When 33R-SiC (-2.4% biaxial strain in the (10-10) plane) is calculated with r2SCAN, the lattice constant c is 81.07 Å, the density is 3.359 g/cm³, the mean distance to the nearest neighbour is 1.853 Å, the shortest distance from Si to its first shell of neighbours is 1.851 Å, the longest distance from Si to its first shell of neighbours is 1.877 Å and the strain normal to the (10-10) plane is 0.790 %. As measured, unstrained SiC (33R, R3m) has a = 3.073, c = 82.96 Å. As measured, unstrained SiC (moissanite (hexagonal), P63mc) has a density of 3.2 g/cm³.
When KPtAu3C6N6 (P312) is calculated with r2SCAN (remark: doubtful), the lattice constant c is 7.967 Å.